First-principles data

crystal; system; functional; remark; ²⁹Si isotropic hyperfine coupling constant [MHz]; b(²⁹Si) (A∥ = a + 2b) [MHz]
zinc-blende SiC; Si-on-C antisite, 3C polytype, charge +1, spin 1/2, about Cs symmetry, nucleus: Si with 3 C at 1.86 to 1.88 Å and 1 Si at 2.16 Å, 2.16 Å from the atom with the most spin, mean of 2 alike; PBEsol on HSE06 geometries; the isotropic part lacks core polarization; 4.15; -2.45